PBEsol run on La-Au-Al compound La2Au6Al in P-3m1, trigonal finished: elastic stiffness coefficient c33 = 150.5 GPa, elastic stiffness coefficient c44 = 31.95 GPa, isotropic Poisson ratio (VRH) = 0.393, longitudinal sound speed in the polycrystalline material = 3.270 km/s, S-wave velocity of the polycrystalline material = 1.373 km/s, Debye characteristic temperature from elastic data = 167.7 K